Relaxed structures from a DFT study of N on Si's site near the interface of pseudomorphic Si0.75Ge0.25 on Si(001)

They can include metastable forms and reference structures, such as a clean host or a free molecule. Learned potentials proposed many of the starting structures, and made any amorphous part.

A periodic cell (Ge30NSi209, charge -1), relaxed in HSE06:
240
Lattice="12.174 0 0 0 12.174 0 0 0 32.9198" pbc="T T T"
Si 7.902 0.627 0.701
Si 11.553 1.876 0.72
Si 3.026 3.062 0.728
Si 6.67 4.314 0.704
Ge 10.329 5.498 0.737
Si 1.816 6.732 0.736
Si 5.456 7.962 0.716
Ge 9.107 9.163 0.732
Ge 0.603 10.343 0.73
Si 4.255 11.596 0.733
Ge 12.152 0.057 2.148
Si 3.643 1.247 2.102
Ge 7.296 2.47 2.104
Si 10.95 3.653 2.133
Si 2.387 4.889 2.071
Si 6.098 6.148 2.058
Si 9.737 7.338 2.141
Si 4.843 9.772 2.107
Si 8.458 11.012 2.107
Si 1.228 8.53 2.159
Ge 4.23 5.56 3.433
Si 1.853 0.646 3.503
Si 5.45 1.834 3.485
Si 9.144 3.048 3.516
Si 0.585 4.312 3.475
Si 7.894 6.741 3.457
Si 11.561 7.934 3.504
Si 3.042 9.216 3.526
Si 6.658 10.386 3.475
Ge 10.248 11.62 3.569
Si 7.292 8.556 4.803
Si 6.081 0.033 4.857
Ge 1.173 2.469 4.889
Ge 4.835 3.691 4.865
Ge 8.503 4.901 4.876
Si 12.149 6.106 4.875
Si 3.603 7.372 4.864
Si 10.963 9.75 4.866
Si 2.507 11.072 4.922
Si 9.633 1.292 5.004
Si 1.795 6.728 6.226
Ge 5.472 7.962 6.226
Ge 9.121 9.121 6.237
Ge 0.628 10.414 6.248
Si 11.511 1.845 6.307
Si 3.002 3.111 6.277
Si 6.659 4.288 6.275
Si 10.353 5.474 6.275
Si 4.322 11.76 6.328
Si 7.759 0.705 6.358
Si 2.364 4.916 7.612
Si 6.045 6.101 7.612
Si 9.703 7.264 7.635
Si 1.212 8.534 7.596
Si 0.098 0.086 7.677
Si 3.9 1.515 7.727
Si 10.829 3.628 7.668
Ge 4.938 9.864 7.656
Ge 8.533 11.01 7.671
Si 6.904 2.482 7.754
N 5.249 2.444 8.504
Si 2.003 0.696 9.001
Si 8.933 2.963 9.013
Si 0.547 4.247 8.993
Si 4.233 5.432 8.956
Si 7.883 6.639 8.979
Ge 11.555 7.921 9.008
Ge 3.032 9.162 9
Si 10.432 11.606 9.033
Si 6.729 10.432 9.126
Si 4.924 3.437 10.008
Ge 6.112 0.226 10.323
Si 8.475 4.825 10.349
Si 9.691 1.189 10.391
Si 1.245 2.446 10.354
Si 0.023 6.066 10.378
Ge 3.671 7.255 10.395
Ge 7.323 8.498 10.382
Si 10.97 9.77 10.416
Si 2.442 11.007 10.392
Si 3.153 2.966 11.61
Si 6.641 4.102 11.607
Ge 11.582 1.77 11.728
Ge 10.321 5.478 11.724
Ge 4.335 11.526 11.745
Si 7.945 0.518 11.808
Si 1.827 6.64 11.774
Si 5.515 7.822 11.791
Si 9.156 9.134 11.781
Si 0.646 10.334 11.752
Si 3.639 1.184 13.094
Si 7.345 2.389 13.08
Si 2.527 4.788 13.05
Si 6.083 5.941 13.065
Si 9.707 7.304 13.129
Si 1.259 8.497 13.106
Ge 10.971 3.63 13.164
Ge 4.896 9.656 13.189
Si 8.563 10.919 13.184
Si 0.021 12.108 13.153
Si 1.854 0.548 14.484
Ge 5.491 1.796 14.49
Si 9.093 3.044 14.51
Si 0.708 4.209 14.456
Si 4.28 5.428 14.491
Si 7.892 6.629 14.466
Ge 11.571 7.915 14.493
Si 3.032 9.062 14.549
Si 10.383 11.511 14.528
Si 6.748 10.308 14.553
Ge 9.727 1.193 15.89
Ge 1.252 2.385 15.893
Si 4.888 3.641 15.898
Si 8.524 4.854 15.884
Ge 0.062 6.026 15.882
Si 3.671 7.244 15.886
Si 7.319 8.456 15.873
Si 10.973 9.731 15.927
Si 2.445 10.914 15.879
Si 6.095 12.12 15.903
Si 5.493 7.878 17.248
Si 7.887 0.566 17.286
Si 11.57 1.806 17.291
Si 3.092 3.025 17.284
Si 6.708 4.246 17.26
Si 10.352 5.433 17.255
Si 1.882 6.663 17.293
Si 9.137 9.083 17.253
Si 0.631 10.329 17.271
Si 4.263 11.527 17.254
Si 3.671 1.185 18.63
Si 7.306 2.414 18.629
Si 10.96 3.629 18.642
Si 6.098 6.065 18.63
Si 9.761 7.27 18.621
Si 1.244 8.5 18.631
Si 4.878 9.705 18.619
Si 8.521 10.911 18.626
Si 0.01 12.149 18.637
Si 2.457 4.837 18.653
Si 1.837 0.593 19.994
Si 5.487 1.806 19.999
Si 9.131 3.021 19.998
Si 0.615 4.243 20
Si 4.279 5.46 20.007
Si 7.928 6.676 19.988
Si 11.582 7.892 19.987
Si 3.06 9.112 19.998
Si 6.697 10.319 19.993
Si 10.349 11.537 19.988
Si 9.741 1.193 21.355
Si 1.223 2.418 21.36
Si 4.878 3.632 21.366
Si 8.526 4.852 21.358
Si 0.01 6.073 21.36
Si 3.663 7.288 21.364
Si 7.313 8.5 21.358
Si 10.964 9.718 21.354
Si 2.445 10.942 21.358
Si 6.096 12.152 21.357
Si 7.917 0.593 22.723
Si 11.566 1.813 22.719
Si 3.045 3.035 22.724
Si 6.702 4.249 22.726
Si 10.352 5.469 22.72
Si 1.832 6.688 22.724
Si 5.486 7.901 22.726
Si 9.136 9.119 22.721
Si 0.613 10.338 22.718
Si 4.266 11.557 22.722
Si 3.654 1.211 24.086
Si 7.309 2.423 24.086
Si 10.958 3.643 24.083
Si 2.436 4.863 24.087
Si 6.09 6.077 24.09
Si 9.741 7.295 24.086
Si 1.219 8.517 24.085
Si 4.874 9.732 24.085
Si 8.526 10.947 24.088
Si 0.001 12.165 24.084
Si 1.824 0.61 25.447
Si 5.478 1.825 25.448
Si 9.131 3.041 25.449
Si 0.607 4.261 25.448
Si 4.26 5.477 25.45
Si 11.564 7.913 25.449
Si 3.044 9.132 25.447
Si 6.696 10.347 25.45
Si 7.914 6.694 25.451
Si 10.349 11.566 25.451
Si 6.083 0.001 26.812
Si 9.74 1.221 26.817
Si 1.216 2.439 26.813
Si 4.868 3.652 26.812
Si 8.518 4.867 26.814
Si 12.17 6.089 26.814
Si 3.648 7.307 26.809
Si 7.303 8.523 26.813
Si 10.955 9.741 26.813
Si 2.433 10.961 26.81
Si 7.906 0.619 28.174
Si 11.564 1.841 28.181
Si 3.04 3.054 28.176
Si 6.688 4.267 28.178
Si 10.341 5.484 28.177
Si 1.822 6.707 28.175
Si 5.471 7.921 28.172
Si 9.125 9.143 28.176
Si 0.606 10.358 28.174
Si 4.253 11.577 28.176
Si -0.001 0.013 29.538
Si 3.645 1.232 29.543
Si 7.295 2.443 29.543
Si 2.43 4.884 29.539
Si 6.071 6.096 29.537
Si 9.726 7.313 29.534
Si 1.213 8.536 29.539
Si 4.862 9.749 29.533
Si 8.516 10.973 29.54
Si 10.953 3.668 29.55
Si 1.818 0.628 30.908
Si 5.466 1.847 30.912
Si 9.119 3.057 30.905
Si 0.609 4.287 30.912
Si 4.246 5.5 30.911
Si 7.893 6.717 30.894
Si 11.553 7.927 30.89
Si 3.039 9.149 30.905
Si 6.681 10.372 30.895
Si 10.344 11.591 30.898
Si 8.486 4.888 32.25
Si 10.943 9.755 32.237
Si 6.075 0.018 32.272
Si 9.736 1.238 32.276
Si 1.209 2.457 32.274
Si 4.847 3.675 32.278
Si 0.01 6.126 32.269
Si 3.637 7.329 32.281
Si 7.264 8.542 32.252
Si 2.454 10.984 32.266

A periodic cell (Ge60NSi419, charge +1), relaxed in HSE06:
480
Lattice="12.174 12.174 0 -12.174 12.174 0 0 0 32.9198" pbc="T T T"
Si -0.604 1.856 0.704
Ge -1.818 5.468 0.731
Si 1.828 6.686 0.713
Si -6.708 7.928 0.713
Si 5.47 7.93 0.711
Ge -3.055 9.137 0.72
Ge 9.115 9.123 0.734
Ge 0.614 10.319 0.709
Si -7.905 11.567 0.72
Si 4.267 11.571 0.721
Si -4.262 12.774 0.69
Si 7.915 12.774 0.692
Si -0.619 14.031 0.704
Si -9.136 15.208 0.714
Si 3.036 15.208 0.717
Si -5.495 16.464 0.693
Si 6.681 16.46 0.695
Ge -1.834 17.649 0.728
Si 1.834 18.873 0.73
Ge 0.633 22.483 0.703
Ge 0.021 0.028 2.103
Si -1.182 3.626 2.133
Si 2.405 4.851 2.065
Si -6.07 6.11 2.057
Si 6.11 6.113 2.059
Si -2.422 7.31 2.123
Si 1.229 8.482 2.111
Si -7.323 9.741 2.096
Si 4.858 9.743 2.091
Si -3.708 10.982 2.096
Si 8.472 10.981 2.093
Ge -0.015 12.209 2.119
Si -8.513 13.392 2.084
Si 3.655 13.393 2.09
Ge -4.867 14.619 2.086
Ge 7.313 14.618 2.092
Si -1.214 15.805 2.122
Si 2.401 17.026 2.066
Si 1.241 20.672 2.142
Si -2.431 19.468 2.151
Ge 4.247 5.51 3.434
Si -4.263 6.708 3.437
Ge 4.244 17.673 3.442
Si -3.003 3.029 3.487
Si 0.634 4.266 3.499
Si -0.594 7.896 3.478
Si 3.038 9.143 3.466
Si -9.12 9.171 3.513
Si -5.508 10.351 3.464
Si 6.671 10.356 3.466
Ge -1.909 11.586 3.545
Ge 10.308 11.571 3.505
Si -10.296 12.79 3.485
Si 1.856 12.788 3.478
Si -6.706 13.972 3.468
Si 5.468 13.972 3.472
Si -3.023 15.199 3.496
Si 0.597 16.45 3.467
Si -4.276 18.858 3.477
Si -0.592 20.069 3.492
Si 3.611 7.329 4.84
Si -4.883 8.514 4.787
Si 7.303 8.521 4.794
Si -1.2 9.711 4.834
Si 2.469 10.979 4.829
Si -6.086 12.175 4.841
Si 6.095 12.178 4.848
Si 3.599 19.493 4.846
Si -1.19 21.89 4.838
Ge 1.259 2.417 4.928
Ge -3.644 4.879 4.859
Si 0.003 6.082 4.862
Si -9.675 11.031 4.891
Si 9.734 13.421 4.906
Ge 1.193 14.61 4.88
Ge -7.308 15.813 4.869
Ge 4.86 15.802 4.886
Ge -3.669 17.007 4.913
Si -0.007 18.245 4.867
Si -2.516 13.445 4.963
Si 1.821 6.691 6.22
Ge -6.7 7.877 6.199
Ge 5.483 7.894 6.2
Ge -3.041 9.073 6.197
Ge 0.623 10.369 6.228
Si 4.265 11.618 6.206
Si 7.897 12.822 6.231
Si 1.811 18.851 6.233
Ge -3.03 21.259 6.21
Ge 0.634 22.554 6.234
Si -0.624 1.832 6.287
Si -1.794 5.468 6.258
Si -7.854 11.695 6.29
Si -4.381 12.839 6.311
Si -0.661 13.997 6.287
Si 3.017 15.22 6.294
Si -5.525 16.374 6.339
Si 6.702 16.43 6.27
Si -1.804 17.629 6.268
Si -9.067 15.221 6.359
Si -1.215 3.658 7.645
Si 2.425 4.889 7.617
Si -2.459 7.251 7.624
Si 1.215 8.497 7.585
Ge -7.303 9.781 7.589
Ge 4.902 9.791 7.603
Ge -3.626 10.976 7.603
Ge 8.582 10.993 7.62
Si -12.087 12.235 7.65
Si -0.002 12.2 7.649
Si 3.655 13.397 7.624
Si 7.303 14.619 7.625
Si -1.301 15.796 7.648
Si 2.388 17.038 7.631
Si -6.095 18.236 7.618
Si 6.06 18.227 7.631
Si -2.453 19.421 7.624
Si 1.206 20.672 7.585
Si -8.239 13.524 7.823
Si -5.17 14.537 7.823
N -6.718 14.089 8.938
Si -3.054 3.052 8.999
Si 0.619 4.269 9.001
Si 4.293 5.352 8.955
Si -4.295 6.687 8.973
Ge -0.618 7.915 9.002
Ge 3.035 9.093 8.999
Si -5.486 10.42 8.957
Si 6.74 10.365 9.002
Si -1.799 11.574 9.027
Si 10.434 11.605 9.03
Si 1.84 12.782 8.993
Si -10.222 12.851 9.015
Si 5.476 14.029 8.982
Si -3.171 15.167 9.02
Si 0.559 16.413 9.007
Si 4.235 17.609 8.989
Si -4.272 18.818 8.975
Ge -0.62 20.089 9.008
Ge 3.002 21.318 9.003
Si -7.218 15.557 10.143
Ge -6.121 12.358 10.26
Si 1.25 2.456 10.363
Si -3.702 4.873 10.352
Si 0.027 6.075 10.383
Ge 3.687 7.189 10.409
Ge 7.321 8.502 10.374
Ge -4.881 8.564 10.385
Si -1.219 9.761 10.411
Si -9.81 10.988 10.37
Si 2.39 10.951 10.369
Ge 6.122 12.203 10.378
Si -2.437 13.389 10.366
Si 9.734 13.402 10.366
Si 1.253 14.612 10.356
Si 4.861 15.818 10.382
Si -3.686 17.018 10.358
Si 0.021 18.242 10.384
Ge 3.651 19.439 10.408
Si -1.218 21.944 10.411
Ge -0.586 1.799 11.75
Ge -1.858 5.515 11.731
Ge -7.972 11.63 11.724
Si -4.247 12.854 11.743
Ge -0.579 13.968 11.748
Si -9.059 15.173 11.666
Si -5.507 16.345 11.662
Si 6.683 16.437 11.75
Ge -1.853 17.681 11.739
Si 1.818 6.655 11.785
Si -6.681 7.877 11.789
Si 5.507 7.854 11.787
Si -3.039 9.169 11.775
Si 9.14 9.164 11.777
Si 0.614 10.331 11.765
Ge 4.225 11.567 11.759
Si 7.957 12.806 11.786
Si 3.041 15.224 11.757
Si 1.804 18.841 11.793
Si 0.602 22.518 11.773
Si 2.503 4.831 13.087
Si -2.481 7.343 13.137
Si 1.247 8.512 13.117
Ge -7.273 9.738 13.149
Si -3.683 10.984 13.114
Si 3.609 13.408 13.142
Si -4.851 14.636 13.128
Si 7.325 14.633 13.121
Si 2.449 17.035 13.148
Si -6.098 18.178 13.098
Si -2.479 19.512 13.136
Si 1.237 20.697 13.118
Ge -1.217 3.665 13.173
Ge 4.88 9.697 13.178
Si 8.529 10.973 13.151
Si 0.011 12.124 13.156
Si -8.57 13.424 13.152
Ge -1.213 15.832 13.178
Si 6.096 18.241 13.156
Si 0.005 24.309 13.165
Si 0.685 4.239 14.479
Si 4.269 5.465 14.509
Si -4.269 6.704 14.525
Ge -0.617 7.943 14.5
Si 3.02 9.098 14.549
Si 6.732 10.35 14.545
Si -5.442 10.366 14.547
Si -1.842 11.566 14.487
Si 10.349 11.554 14.519
Si -10.353 12.747 14.519
Si 1.826 12.742 14.514
Ge -6.697 14.003 14.524
Ge 5.477 14.002 14.519
Si -3.078 15.249 14.539
Si 9.093 15.25 14.536
Si 0.653 16.43 14.525
Si 4.264 17.655 14.522
Si -4.283 18.841 14.487
Ge -0.622 20.119 14.509
Si 3.023 21.301 14.526
Ge 1.231 2.419 15.916
Si -3.66 4.89 15.904
Ge 0.042 6.058 15.898
Si 3.662 7.284 15.893
Si -4.86 8.525 15.897
Si 7.306 8.498 15.876
Si -1.242 9.777 15.9
Si -9.743 10.944 15.897
Si 2.43 10.937 15.896
Si 6.082 12.146 15.916
Si -6.091 12.153 15.924
Ge -2.459 13.392 15.905
Ge 9.714 13.395 15.909
Ge 1.233 14.587 15.917
Si -7.3 15.854 15.919
Si 4.875 15.856 15.915
Si -3.663 17.062 15.903
Ge 0.021 18.247 15.928
Si 3.666 19.483 15.886
Si -1.232 21.944 15.922
Si -0.619 1.829 17.311
Si -1.834 5.459 17.275
Si 1.868 6.696 17.297
Si -6.69 7.921 17.258
Si 5.484 7.911 17.254
Si -3.044 9.131 17.27
Si 0.597 10.361 17.26
Si -7.924 11.554 17.27
Si 4.25 11.552 17.266
Si -4.295 12.768 17.304
Si 7.875 12.765 17.3
Si -0.618 14.001 17.311
Si -9.096 15.226 17.298
Si 3.081 15.228 17.297
Si -5.475 16.447 17.276
Si 6.699 16.448 17.274
Si -1.849 17.64 17.291
Si 1.871 18.886 17.296
Si -3.053 21.289 17.262
Si 0.606 22.531 17.272
Si -6.085 6.098 18.634
Si 6.087 6.095 18.637
Si -2.426 7.301 18.627
Si 1.218 8.531 18.627
Si -7.306 9.735 18.636
Si 4.867 9.731 18.628
Si -3.659 10.945 18.648
Si 8.509 10.937 18.639
Si -0.002 12.17 18.649
Si 12.174 12.172 18.649
Si -8.512 13.385 18.642
Si 3.663 13.385 18.638
Si -4.877 14.615 18.642
Si 7.296 14.613 18.64
Si -2.436 19.478 18.64
Si 1.224 20.707 18.639
Si -1.226 3.653 18.657
Si 2.446 4.868 18.658
Si -1.228 15.827 18.656
Si 2.45 17.049 18.651
Si 0.609 4.264 20.007
Si 4.269 5.482 20.012
Si -4.256 6.699 19.994
Si -0.604 7.912 19.993
Si -9.129 9.136 20.006
Si 3.041 9.134 19.996
Si -5.484 10.341 20.006
Si 6.687 10.339 20.003
Si -1.83 11.559 20.006
Si 10.341 11.554 19.998
Si -10.345 12.785 20.003
Si 1.83 12.785 20
Si -6.694 13.999 20.01
Si 5.479 13.999 20.008
Si -3.051 15.214 20.012
Si 9.121 15.213 20.008
Si 0.611 16.442 20.001
Si 4.271 17.658 20.01
Si -4.262 18.873 20.003
Si -0.605 20.087 19.996
Si 1.217 2.436 21.365
Si -3.656 4.871 21.362
Si 0.001 6.09 21.364
Si 3.649 7.309 21.364
Si -4.869 8.518 21.366
Si 7.3 8.52 21.369
Si -1.217 9.734 21.362
Si -9.736 10.961 21.367
Si 2.438 10.959 21.362
Si -6.084 12.171 21.368
Si 6.088 12.17 21.364
Si -2.437 13.386 21.367
Si 9.735 13.383 21.362
Si 1.218 14.612 21.36
Si -7.303 15.826 21.37
Si 4.871 15.827 21.368
Si -3.656 17.045 21.366
Si 0.001 18.265 21.364
Si 3.653 19.482 21.367
Si -1.218 21.909 21.363
Si -0.612 1.823 22.723
Si 3.041 3.046 22.728
Si -1.827 5.479 22.722
Si 1.825 6.699 22.727
Si -6.695 7.912 22.728
Si 5.474 7.914 22.729
Si -3.043 9.128 22.727
Si 9.129 9.129 22.727
Si 0.609 10.349 22.722
Si -7.912 11.568 22.729
Si 4.261 11.567 22.726
Si -4.26 12.778 22.731
Si 7.912 12.777 22.728
Si -0.608 14.001 22.723
Si 3.042 15.221 22.725
Si -5.478 16.434 22.731
Si 6.697 16.434 22.729
Si -1.827 17.653 22.724
Si 1.826 18.873 22.727
Si 0.608 22.522 22.724
Si -0.002 0 24.087
Si -1.22 3.651 24.084
Si 2.432 4.872 24.088
Si -6.088 6.086 24.09
Si 6.084 6.088 24.09
Si -2.435 7.302 24.087
Si 1.216 8.525 24.088
Si -7.303 9.74 24.088
Si 4.869 9.742 24.089
Si -3.65 10.954 24.092
Si 8.522 10.954 24.091
Si 0 12.175 24.085
Si -8.523 13.394 24.088
Si 3.651 13.394 24.086
Si -4.869 14.607 24.089
Si 7.305 14.606 24.087
Si -1.218 15.827 24.086
Si 2.433 17.045 24.088
Si -2.436 19.477 24.088
Si 1.216 20.698 24.088
Si 0.605 4.262 25.449
Si 4.258 5.479 25.449
Si -4.26 6.693 25.45
Si -0.61 7.914 25.449
Si -9.13 9.132 25.448
Si 3.042 9.134 25.448
Si -10.35 12.785 25.448
Si 1.825 12.786 25.448
Si -6.697 14 25.448
Si 5.477 14 25.449
Si -3.043 15.217 25.45
Si 9.13 15.215 25.449
Si 0.607 16.438 25.449
Si 4.259 17.652 25.45
Si -5.478 10.346 25.451
Si 6.694 10.348 25.452
Si -1.824 11.568 25.452
Si 10.348 11.566 25.452
Si -4.262 18.869 25.451
Si -0.61 20.088 25.45
Si 1.215 2.437 26.812
Si -3.655 4.865 26.811
Si -0.003 6.088 26.812
Si 3.65 7.307 26.807
Si -4.868 8.52 26.81
Si 7.304 8.522 26.812
Si -1.217 9.74 26.812
Si -9.74 10.959 26.809
Si 2.434 10.961 26.809
Si -6.089 12.174 26.81
Si 6.084 12.174 26.812
Si -2.434 13.394 26.815
Si 9.739 13.392 26.815
Si 1.217 14.613 26.811
Si -7.306 15.826 26.808
Si 4.869 15.825 26.81
Si -3.655 17.041 26.811
Si -0.002 18.262 26.813
Si 3.651 19.479 26.809
Si -1.218 21.914 26.813
Si -0.608 1.828 28.177
Si 3.044 3.046 28.171
Si -1.83 5.475 28.172
Si 1.826 6.7 28.17
Si -6.694 7.908 28.168
Si 5.475 7.912 28.169
Si -3.044 9.133 28.173
Si 9.13 9.134 28.175
Si 0.61 10.351 28.171
Si -7.916 11.567 28.172
Si 4.257 11.568 28.175
Si -4.265 12.784 28.171
Si 7.909 12.783 28.174
Si -0.607 14.008 28.177
Si 3.044 15.221 28.173
Si -5.483 16.433 28.172
Si 6.692 16.432 28.175
Si -1.829 17.65 28.173
Si 1.826 18.872 28.172
Si 0.61 22.523 28.171
Si -1.218 3.653 29.541
Si 2.436 4.874 29.529
Si 6.078 6.085 29.53
Si -2.442 7.301 29.53
Si 1.22 8.526 29.533
Si -7.303 9.735 29.524
Si 4.868 9.737 29.53
Si -3.655 10.961 29.534
Si 8.521 10.961 29.538
Si -12.171 12.173 29.535
Si 0.004 12.178 29.531
Si -8.523 13.395 29.535
Si 3.65 13.396 29.538
Si -4.876 14.607 29.535
Si 7.299 14.606 29.538
Si -1.217 15.832 29.545
Si 2.435 17.048 29.535
Si 6.081 18.257 29.535
Si -2.44 19.476 29.531
Si 1.22 20.699 29.534
Si 0.617 4.265 30.894
Si 4.255 5.482 30.901
Si -4.269 6.695 30.894
Si -0.612 7.909 30.882
Si -9.12 9.126 30.893
Si 3.048 9.13 30.9
Si -5.485 10.35 30.89
Si 6.689 10.351 30.893
Si -1.825 11.576 30.888
Si 10.351 11.57 30.898
Si -10.346 12.783 30.898
Si 1.824 12.787 30.9
Si -6.701 14.002 30.904
Si 5.473 14.002 30.906
Si -3.051 15.215 30.896
Si 9.126 15.212 30.899
Si 0.616 16.445 30.905
Si 4.255 17.655 30.905
Si -4.273 18.872 30.887
Si -0.611 20.083 30.887
Si -3.672 4.863 32.25
Si 0.02 6.098 32.248
Si -4.903 8.517 32.248
Si 7.274 8.516 32.246
Si -1.224 9.738 32.223
Si -9.7 10.961 32.244
Si -3.68 17.042 32.242
Si -1.223 21.904 32.237
Si 1.221 2.438 32.258
Si 3.649 7.305 32.273
Si 2.465 10.967 32.253
Si -6.09 12.171 32.261
Si 6.084 12.173 32.264
Si -2.434 13.394 32.263
Si 9.746 13.393 32.269
Si 1.215 14.613 32.265
Si -7.318 15.83 32.266
Si 4.856 15.828 32.269
Si 0.021 18.28 32.264
Si 3.648 19.48 32.273
